Q: What does optB86b-vdW give for rhombohedral-stacked bilayer BN (Ab Bc from bottom to top) (at +4% biaxial strain, sites lettered from the bottom, anions in capitals) (remark: not checked against measurements)?
A: The energy of the valence band top measured from the vacuum level above is -5.978 eV and the E_CBM − E_vac (top side) is -1.779 eV.

Q: What does r2SCAN+rVV10 give for a van der Waals stack of two oppositely oriented ZrSe2 monolayers in the AbC AcB arrangement (under a vertical pressure of 8 GPa, sites lettered from the bottom, anions in capitals) (remark: not checked against measurements)?
A: The VBM at Γ relative to the vacuum level above is -5.945 eV, the share of the VBM partial charge density in layer 1 from the bottom is 57 %, the share of the VBM partial charge density in layer 2 from the bottom is 43 %, the E_CBM at M w.r.t. the vacuum above the top surface is -5.107 eV, the contribution of layer 1 from the bottom to the conduction band minimum is 36 % and the contribution of layer 2 from the bottom to the conduction band minimum is 64 %.

Q: What does DFT-PBEsol give for a two-dimensional GeS monolayer with the SnS-type lattice (at -4% biaxial strain, relaxed from a polar start) (remark: not checked against measurements)?
A: The energy of the valence band top measured from the vacuum level above is -3.896 eV and the E_CBM − E_vac (top side) is -3.347 eV.

Task: estimate the rev-vdW-DF2 with spin-orbit coupling result for a bilayer of GaSe-type In2SSe (S-In-In-Se from the bottom) on InSe in AbbA BccB stacking (sites lettered from the bottom, anions in capitals, strained to a common lattice) (remark: not checked against measurements).
Answer: VBM energy at 0.15 of the way from Γ to K, with the vacuum level above the slab set to zero -5.773 eV, share of the VBM partial charge density in layer 1 from the bottom 60 %, share of the VBM partial charge density in layer 2 from the bottom 40 %, conduction band minimum at Γ relative to the top vacuum level -4.819 eV, contribution of layer 1 from the bottom to the conduction band minimum 26 % and contribution of layer 2 from the bottom to the conduction band minimum 74 %

Task: estimate the rev-vdW-DF2 with spin-orbit coupling result for a bilayer of H-MoSTe (S-Mo-Te from the bottom) on WSe2 in AbA CbC stacking (sites lettered from the bottom, anions in capitals, strained to a common lattice) (remark: not checked against measurements).
Answer: VBM energy at K with the top-side vacuum level set to zero -3.808 eV, share of the VBM partial charge density in layer 1 from the bottom 99 %, share of the VBM partial charge density in layer 2 from the bottom 1 %, E_CBM(0.56 Γ→K) − E_vac (top side) -3.527 eV, contribution of layer 1 from the bottom to the conduction band minimum 2 % and contribution of layer 2 from the bottom to the conduction band minimum 98 %

Q: What does r2SCAN+rVV10 give for a 5-layer stack of WS2 in AbA CaC AbA CaC AcA stacking (sites lettered from the bottom, anions in capitals) (remark: not checked against measurements)?
A: The VBM at Γ relative to the vacuum level above is -5.295 eV, the share of the VBM partial charge density in layer 1 from the bottom is 6 %, the share of the VBM partial charge density in layer 2 from the bottom is 27 %, the share of the VBM partial charge density in layer 3 from the bottom is 41 %, the share of the VBM partial charge density in layer 4 from the bottom is 22 % and the share of the VBM partial charge density in layer 5 from the bottom is 4 %.

Task: estimate the DFT (LDA) result for a bilayer of MoSSe (S-Mo-Se from the bottom) in AbA CaC stacking (sites lettered from the bottom, anions in capitals) (remark: not checked against measurements).
Answer: energy of the valence band top measured from the vacuum level above -4.701 eV and E_CBM − E_vac (top side) -3.845 eV

Q: What does rev-vdW-DF2 with spin-orbit coupling give for an AbC BcA-stacked parallel HfS2 bilayer (sites lettered from the bottom, anions in capitals) (remark: not checked against measurements)?
A: The VBM at Γ relative to the vacuum level above is -6.412 eV, the share of the VBM partial charge density in layer 1 from the bottom is 50 %, the share of the VBM partial charge density in layer 2 from the bottom is 50 %, the E_CBM at M w.r.t. the vacuum above the top surface is -5.454 eV, the contribution of layer 1 from the bottom to the conduction band minimum is 50 % and the contribution of layer 2 from the bottom to the conduction band minimum is 50 %.

Task: estimate the rev-vdW-DF2 with spin-orbit coupling result for a stack of α-In2Se3-type Ga2Se3 (fourfold side up), α-In2Se3-type Ga2Se3 (fourfold side up) and α-In2Se3-type Ga2Se3 (fourfold side down) (bottom to top) in AcBbA BaCcB CaAbC stacking (sites lettered from the bottom, anions in capitals) (remark: not checked against measurements; rough, as the gap is nearly or fully closed).
Answer: vacuum-aligned VBM (top-side vacuum, at fractional distance 0.29 from Γ to M) -5.497 eV, share of the VBM partial charge density in layer 1 from the bottom 100 %, share of the VBM partial charge density in layer 2 from the bottom 0.00 %, share of the VBM partial charge density in layer 3 from the bottom 0.00 %, conduction band minimum at Γ relative to the top vacuum level -5.520 eV and contribution of layer 1 from the bottom to the conduction band minimum 7 %

Task: estimate the r2SCAN+rVV10 result for a 3-layer stack of WSi2N4 in AbBcBbA CaAbAaC AcCbCcA stacking (sites lettered from the bottom, anions in capitals) (remark: not checked against measurements).
Answer: VBM at Γ relative to the vacuum level above -5.160 eV, share of the VBM partial charge density in layer 1 from the bottom 3 %, share of the VBM partial charge density in layer 2 from the bottom 59 %, share of the VBM partial charge density in layer 3 from the bottom 39 %, K-valley conduction band edge Ec relative to the vacuum level on the upper side -3.094 eV and contribution of layer 1 from the bottom to the conduction band minimum 100 %

Q: What does r2SCAN+rVV10 give for a van der Waals stack of two oppositely oriented HfSe2 monolayers in the AbC AcB arrangement (at -2% biaxial strain, sites lettered from the bottom, anions in capitals) (remark: not checked against measurements)?
A: The VBM at Γ relative to the vacuum level above is -5.604 eV, the share of the VBM partial charge density in layer 1 from the bottom is 82 %, the share of the VBM partial charge density in layer 2 from the bottom is 18 %, the E_CBM at M w.r.t. the vacuum above the top surface is -5.033 eV, the contribution of layer 1 from the bottom to the conduction band minimum is 0.00 % and the contribution of layer 2 from the bottom to the conduction band minimum is 100 %.

Q: What does rev-vdW-DF2 give for a 4-layer stack of H-MoTe2 in AbA BcB AbA BaB stacking (sites lettered from the bottom, anions in capitals) (remark: not checked against measurements)?
A: The energy of the valence band top measured from the vacuum level above is -4.970 eV and the E_CBM − E_vac (top side) is -4.143 eV.

Q: What does r2SCAN+rVV10 give for the InSe(1L)/Al2Te3(1L) stack (polar Al2Te3, α-In2Se3 prototype) (1×1 on 1×1 cells, the polar layer strained to fit, the polar layer's dipole away from InSe, which lies on its sixfold side) (remark: not checked against measurements)?
A: The vacuum-aligned VBM (top-side vacuum, at fractional distance 0.26 from Γ to M) is -5.716 eV, the share of the VBM partial charge density in layer 1 from the bottom is 100 %, the share of the VBM partial charge density in layer 2 from the bottom is 0.00 %, the E_CBM at M w.r.t. the vacuum above the top surface is -4.669 eV, the contribution of layer 1 from the bottom to the conduction band minimum is 96 % and the contribution of layer 2 from the bottom to the conduction band minimum is 4 %.

Q: What does DFT (LDA) give for a stack of MoSe2, MoSe2 and WSe2 (bottom to top) in AbA BcB CbC stacking (sites lettered from the bottom, anions in capitals, strained to a common lattice) (remark: not checked against measurements)?
A: The energy of the valence band top measured from the vacuum level above is -5.181 eV and the E_CBM − E_vac (top side) is -4.232 eV.

Q: What does optB86b-vdW give for an antiparallel bilayer of GaSe-type AlS on H-MoTe2 in AbA BaaB stacking (sites lettered from the bottom, anions in capitals, strained to a common lattice) (remark: not checked against measurements)?
A: The energy of the valence band top measured from the vacuum level above is -5.039 eV and the E_CBM − E_vac (top side) is -4.284 eV.

Task: estimate the DFT (LDA) result for a stack of α-In2Se3-type In2S3 (fourfold side down), α-In2Se3-type In2S3 (fourfold side down) and α-In2Se3-type In2S3 (fourfold side up) (bottom to top) in AbBcA BaAcB AcBbA stacking (sites lettered from the bottom, anions in capitals) (remark: not checked against measurements; rough, as the gap is nearly or fully closed).
Answer: energy of the valence band top measured from the vacuum level above -5.379 eV and E_CBM − E_vac (top side) -5.578 eV

Q: What does DFT-PBEsol give for a two-dimensional NbOCl2 monolayer with the NbOI2-type lattice (at +4% strain along the metal-oxygen chain axis with the other axis held, relaxed from a polar start) (remark: not checked against measurements)?
A: The energy of the valence band top measured from the vacuum level above is -5.859 eV and the E_CBM − E_vac (top side) is -4.750 eV.

Q: What does optB86b-vdW give for a parallel bilayer of WS2 on MoS2 in AbA BcB stacking (sites lettered from the bottom, anions in capitals, strained to a common lattice) (remark: not checked against measurements)?
A: The energy of the valence band top measured from the vacuum level above is -5.602 eV and the E_CBM − E_vac (top side) is -4.393 eV.

Q: What does rev-vdW-DF2 with spin-orbit coupling give for an untwisted (0°) bilayer of PtS2 atop HfS2 with the bottom-to-top stacking sequence AbC BcA (sites lettered from the bottom, anions in capitals, strained to a common lattice) (remark: not checked against measurements)?
A: The VBM energy at 0.30 of the way from Γ to K, with the vacuum level above the slab set to zero is -6.352 eV, the share of the VBM partial charge density in layer 1 from the bottom is 18 %, the share of the VBM partial charge density in layer 2 from the bottom is 82 %, the E_CBM at M w.r.t. the vacuum above the top surface is -5.426 eV, the contribution of layer 1 from the bottom to the conduction band minimum is 99 % and the contribution of layer 2 from the bottom to the conduction band minimum is 1 %.

Q: What does DFT (LDA) give for 2L α-In2Se3 (AcBbA/BcCaB, tetrahedral sides inward) (at +2% biaxial strain, sites lettered from the bottom, anions in capitals) (remark: not checked against measurements; a layer's own planes slip at some shifts, so it may keep its form only by symmetry)?
A: The energy of the valence band top measured from the vacuum level above is -6.592 eV and the E_CBM − E_vac (top side) is -6.157 eV.

Task: estimate the HSE06 on r2SCAN+rVV10 geometries result for 5L-MoS2 in the AbA/CaC/AcA/CaC/AbA stacking configuration (sites lettered from the bottom, anions in capitals) (remark: not checked against measurements).
Answer: VBM at Γ relative to the vacuum level above -5.811 eV, share of the VBM partial charge density in layer 1 from the bottom 7 %, share of the VBM partial charge density in layer 2 from the bottom 26 %, share of the VBM partial charge density in layer 3 from the bottom 34 %, share of the VBM partial charge density in layer 4 from the bottom 26 % and share of the VBM partial charge density in layer 5 from the bottom 7 %

Task: estimate the rev-vdW-DF2 result for an antiparallel bilayer of PtSe2 in AbC AcB stacking (sites lettered from the bottom, anions in capitals) (remark: not checked against measurements).
Answer: energy of the valence band top measured from the vacuum level above -5.239 eV and E_CBM − E_vac (top side) -4.739 eV

Task: estimate the DFT (LDA) result for a parallel bilayer of GaS on H-MoTe2 in AbA CaaC stacking (sites lettered from the bottom, anions in capitals, strained to a common lattice) (remark: not checked against measurements).
Answer: energy of the valence band top measured from the vacuum level above -5.135 eV and E_CBM − E_vac (top side) -4.006 eV

Task: estimate the DFT-r2SCAN result for an SnS-type monolayer of SnS (at -1% biaxial strain, relaxed from a polar start) (remark: not checked against measurements).
Answer: energy of the valence band top measured from the vacuum level above -4.958 eV and E_CBM − E_vac (top side) -3.116 eV